At the r2SCAN meta-GGA level, Sn2PbSi (P3m1) (on the lattice of Sn2GeSi) shows a density of states N(E) averaged over approximately E_F ± 0.2 eV of 0.154 states/eV per atom. According to r2SCAN meta-GGA, Pd5SnSi (P4/mmm) has a density of states N(E) averaged over approximately E_F ± 0.2 eV of 0.142 states/eV per atom. According to r2SCAN meta-GGA, Zn3SSe2 (Cmc2_1) has a calculated energy gap of 2.2 eV. At the DFT (PBEsol) level, VSn (P2_13) shows a calculated energy gap of 0.0 eV.